{"formula": "monoclinic ZrO₂", "case": "Nb atom occupying a Zr lattice site (NbZr), charge +1", "xc": "r2SCAN", "QTAIM charge of a single O atom 1.9 Å away from the defect centre [e]": -1.22, "QTAIM charge of a single O atom 2.0 Å away from the defect centre [e]": -1.23, "average Bader charge of 3 O atoms 2.1 Å from the defect center [e]": -1.29, "QTAIM charge of a single O atom 2.2 Å away from the defect centre [e]": -1.32, "QTAIM charge of a single O atom 2.3 Å away from the defect centre [e]": -1.34, "QTAIM charge of a single Zr atom 3.3 Å away from the defect centre [e]": 2.67}
{"formula": "wurtzite ZnO", "sg": "P63mc", "case": "Na on Zn's site next to S on O's site, charge +3, atom: O with 1 S at 1.63 Å, 2 Zn at 2.13 to 2.15 Å and 1 Na at 2.29 Å, 1.5 Å from the defect", "xc": "r2SCAN", "ground-state Bader charge of O [e]": -1.24, "change in O Bader charge relative to the perfect crystal [e]": 0.03}
{"formula": "beta-Ga₂O₃", "case": "Se atom occupying an O lattice site (SeO), charge 0, on the O site with 3 Ga at 1.84 to 1.94 Å, atom: O with 3 Ga at 1.82 to 1.91 Å, 3.2 Å from the defect", "xc": "r2SCAN", "ground-state Bader charge of O [e]": -1.29, "change in O Bader charge relative to the perfect crystal [e]": 0.01}
{"formula": "monoclinic HfO₂", "case": "C atom occupying an O lattice site (CO), charge -2, on the O site with 4 Hf at 2.14 to 2.25 Å", "xc": "r2SCAN", "QTAIM charge of a single O atom 3.3 Å away from the defect centre [e]": -1.30, "QTAIM charge of a single O atom 3.5 Å away from the defect centre [e]": -1.30, "QTAIM charge of a single O atom 3.6 Å away from the defect centre [e]": -1.30, "QTAIM charge of a single O atom 4.1 Å away from the defect centre [e]": -1.30, "QTAIM charge of a single O atom 4.3 Å away from the defect centre [e]": -1.30}
{"formula": "amorphous Al2O3 with 7.2 OH per nm²", "case": "surface O atom (bonded to H and Al, and to Ta of the adsorbate; 0.6 Å below the adsorbate-free surface's top heavy atom) beside reacted Ta(NMe2)5 (turned into C10H31N5Ta (with H from the slab, on O)), coverage 0.45 per nm²", "xc": "r2SCAN on r2SCAN+rVV10 geometries", "remark": "one small patch, and a learned potential made the glass; the surface is metastable, as it has a lower form; other products may be lower", "Bader charge on O in the ground state [e]": -1.40, "Bader charge on O in the core-hole state, including the charge of the hole [e]": -1.05}
{"formula": "c-In₂O₃", "case": "vacancy–N defect pair (VO–NO), charge +1", "xc": "r2SCAN", "QTAIM charge of a single O atom 4.3 Å away from the defect centre [e]": -1.28, "QTAIM charge of a single O atom 4.4 Å away from the defect centre [e]": -1.28, "QTAIM charge of a single O atom 5.0 Å away from the defect centre [e]": -1.28}
{"formula": "Si(100)-(2×1), with one OH and one H on each dimer, and every OH on the same side of the row", "case": "surface O atom (bonded to Si, and to Al of the adsorbate; level with the adsorbate-free surface's top heavy atom; one of 2 alike) beside the adsorbed product of the step O-H* + O-AlCl2* → (O)2AlCl* + HCl (earlier: AlCl3 monomer binds at O-H and loses Cl as HCl), coverage 0.85 per nm²", "xc": "r2SCAN on r2SCAN+rVV10 geometries", "remark": "the product may have lower forms", "Bader charge on O in the ground state [e]": -1.63, "Bader charge on O in the core-hole state, including the charge of the hole [e]": -0.93, "range of initial-state O 1s core-level shifts among like atoms (max − min) [eV]": 0.05}
{"formula": "Al₃Nb", "sg": "I4/mmm", "case": "Oᵢ migration, at the highest saddle for diffusion in three dimensions, O next to 3 Al and 2 Nb", "xc": "r2SCAN", "O Bader charge [e]": -1.70, "O Bader volume [Å³]": 10.9}